DFT results

| Formula | Symmetry | Case | Theory | Remark | Result |
|---|---|---|---|---|---|
| Ni4N | P-43m | (001) plane strained biaxially by +1% | PET-MAD-S 1.6 (machine-learned potential) | - | E(ε) − E(0) 0.351 meV/atom; half-trace of the in-plane stress tensor (compression negative) 0.536 GPa |
| Li5AuCl6 | R3 | [0001] axis strained uniaxially by -1.2% | GGA-PBE | - | E(ε) − E(0) 0.239 meV/atom; uniaxial stress (tension positive) -0.232 GPa |
| Ga2PSb | P-4m2 | (001) plane strained biaxially by +1% | PET-OMAD-S (machine-learned potential) | - | E(ε) − E(0) 1.525 meV/atom; half-trace of the in-plane stress tensor (compression negative) 1.009 GPa |
| NiIr11 | P-6m2 | +2.4% uniaxial deformation along [1-100], cell otherwise fixed | GGA-PBE | doubtful | E(ε) − E(0) 14.41 meV/atom |
| Sn2CoFe | P6/mmm | (0001) plane strained biaxially by +3.6% | MACE-MPA-0 (machine-learned potential) | - | E(ε) − E(0) 34.71 meV/atom; half-trace of the in-plane stress tensor (compression negative) 8.096 GPa |
| AgCs3O | P63/mmc | (10-10) plane strained biaxially by -1% | MACE-MPA-0+D3(BJ) (machine-learned potential) | - | E(ε) − E(0) 0.704 meV/atom; half-trace of the in-plane stress tensor (compression negative) -0.303 GPa |
| WNbO4 | Cmmm | under biaxial strain of -2.4% in the (100) plane, other dimensions fixed | PET-MAD-S 1.6 (machine-learned potential) | - | E(ε) − E(0) 27.91 meV/atom; half-trace of the in-plane stress tensor (compression negative) -17.91 GPa |
| SnSi5C6 | P3m1 | +2% uniaxial strain along [0001], other dimensions held | PET-OMat-S (machine-learned potential) | - | E(ε) − E(0) 6.503 meV/atom; uniaxial stress (tension positive) 8.449 GPa |
| GaScN2 | R-3m | [11-20] axis strained uniaxially by +3% | SevenNet-l3i5 (machine-learned potential) | - | E(ε) − E(0) 4.562 meV/atom; uniaxial stress (tension positive) 4.448 GPa |
| GaAlP2 | P-4m2 | -2.4% biaxial strain in the (100) plane | PET-OMat-S (machine-learned potential) | - | E(ε) − E(0) 12.95 meV/atom; half-trace of the in-plane stress tensor (compression negative) -4.197 GPa |
| YbAu2In | Fm-3m | -1.5% biaxial strain in the (111) plane | CHGNet 0.3.0 (machine-learned potential) | - | E(ε) − E(0) -4.519 meV/atom; half-trace of the in-plane stress tensor (compression negative) 1.480 GPa |
| GaLaBaO4 | I4mm | [001] axis strained uniaxially by -3% | GGA-PBE | - | E(ε) − E(0) 5.482 meV/atom; uniaxial stress (tension positive) -4.182 GPa |
| Lu2Si2O7 | C2/m | (010) plane strained biaxially by +1% | GGA-PBEsol | - | E(ε) − E(0) 1.831 meV/atom; half-trace of the in-plane stress tensor (compression negative) 2.574 GPa |
| Si8CGe7 | C2 | (001) plane strained biaxially by +1.5% | GGA-PBEsol | - | E(ε) − E(0) 4.915 meV/atom; half-trace of the in-plane stress tensor (compression negative) 2.675 GPa |
| Ti3SrBa2O9 | Amm2 | (001) plane strained biaxially by +1.2% | rigid-ion Morse (force field) | doubtful | E(ε) − E(0) 3.807 meV/atom; half-trace of the in-plane stress tensor (compression negative) 3.976 GPa |
| Ti2HfBa3O9 | Pmm2 | (001) plane strained biaxially by +1.6% | MACE-MPA-0 (machine-learned potential) | - | E(ε) − E(0) 6.421 meV/atom; half-trace of the in-plane stress tensor (compression negative) 4.505 GPa |
| CuLiO2 | P3m1 | [11-20]–[0001] shear strain: +5.4% | GGA-PBEsol | doubtful: the cell may not be fully relaxed | E(ε) − E(0) 0.071 meV/atom; shearing stress -0.052 GPa |
| Pb2ZrTiO6 | Pmm2 | +2% uniaxial strain along [001], other dimensions held | GGA-PBE | - | E(ε) − E(0) 0.452 meV/atom; uniaxial stress (tension positive) 0.871 GPa |
| Ga3AlP4 | P-43m | under biaxial strain of +3% in the (001) plane, other dimensions fixed | GFN1-xTB (tight binding) | - | E(ε) − E(0) 18.08 meV/atom; half-trace of the in-plane stress tensor (compression negative) 4.064 GPa |
| Zn3S2Se | Imm2 | under biaxial strain of -3% in the (010) plane, other dimensions fixed | MACE-MPA-0 (machine-learned potential) | - | E(ε) − E(0) 20.08 meV/atom; half-trace of the in-plane stress tensor (compression negative) -5.378 GPa |
| Hg2SSe | P3m1 | +2.4% biaxial strain in the (0001) plane | PET-OMat-S (machine-learned potential) | - | E(ε) − E(0) 7.994 meV/atom; half-trace of the in-plane stress tensor (compression negative) 1.810 GPa |
| Sn3TiS7Se | P3m1 | [1-100] axis strained uniaxially by -2.4% | PBE+D3(BJ) | - | E(ε) − E(0) 4.513 meV/atom; uniaxial stress (tension positive) -2.718 GPa |
| high quartz (SiO2) | - | (10-10) plane strained biaxially by +2% | r2SCAN meta-GGA | - | E(ε) − E(0) 7.233 meV/atom; half-trace of the in-plane stress tensor (compression negative) 4.437 GPa |
| Ga3TeS2 | - | sheet, in-plane uniaxial ε = +3%, ⊥ shortest lattice translation | PET-OMAD-S (machine-learned potential) | - | E(ε) − E(0) 5.407 meV/atom; uniaxial stress (tension positive) 1.845 N/m |